DFT results

We ran DD-RSH-CAM on PbMnO₃ (#148) and found that its net spin moment is 0.0 Bohr magnetons per atom.
When CrZnSn2O6 (R3) is calculated with DFT (r2SCAN), the net spin moment is 0.4 Bohr magnetons per atom.
We ran DFT-PBEsol on Sn₂TiMg₅ (#21) and found that its net spin moment is 0.1 Bohr magnetons per atom.
We ran DFT (r2SCAN) on VMg₃O₄ (#13) (-1.2% (100) biaxial strain) and found that its net spin moment is 0.0 Bohr magnetons per atom.